Calculated properties

orthorhombic PbBiO2I (Cmcm) by DFT (r2SCAN) → hole mass (along c) 0.55 m_e, hole mass (along b) 2.8 m_e, hole mass (along a) 3.5 m_e
rhombohedral MnONH (R3m) by r2SCAN+rVV10 → hole mass (in the ab plane) 4.0 m_e, hole mass (along c) 37 m_e
trigonal Ba2HgZnO2Se2 (P3m1) by DFT (r2SCAN) → hole mass (in the ab plane) 0.68 m_e, hole mass (along c) 47 m_e
orthorhombic K2Pa2S5 (Cmce) by r2SCAN+rVV10 → hole mass (along c) 3.2 m_e, hole mass (along b) 3.2 m_e
monoclinic RbK5Br6 (C2/m) by r2SCAN+rVV10 → hole mass (at 4° from [101]) 3.0 m_e, hole mass (along b) 3.0 m_e, hole mass (at 4° from [10−1]) 3.1 m_e
monoclinic LiAlF4 (P21/c) by DFT (r2SCAN) → hole mass (at 6° from c) 1.5 m_e, hole mass (along b) 10 m_e, hole mass (at 6° from the normal to the bc plane) 30 m_e
Cs3Pb2PaTe6 (C2/m) by r2SCAN+rVV10 → hole mass (at 3° from a) 0.64 m_e, hole mass (along b) 0.78 m_e, hole mass (at 3° from the normal to the ab plane) 9.3 m_e
monoclinic SrSn5Se6 (C2/m) by r2SCAN+rVV10 → hole mass (at 18° from a) 0.11 m_e, hole mass (at 18° from the normal to the ab plane) 0.13 m_e, hole mass (along b) 0.25 m_e
GaAlF6 (R-3) by DFT (r2SCAN) → hole mass (in the ab plane) 9.8 m_e, hole mass (along c) 5.3 m_e
triclinic KCu2TcBr8 (P-1) by r2SCAN+rVV10 → hole mass (at 5° from [10−1]) 3.0 m_e, hole mass (at 13° from the normal to the ac plane) 7.8 m_e, hole mass (at 25° from [101]) 24 m_e
orthorhombic ZrGeTe3Se (Cmc21) by r2SCAN+rVV10 → hole mass (along a) 0.41 m_e, hole mass (along c) 0.58 m_e, hole mass (along b) 1.1 m_e
tetragonal CsRb2MnO4 (I-42m) by r2SCAN+U → hole mass (in the ab plane) 29 m_e, hole mass (along c) 6.6 m_e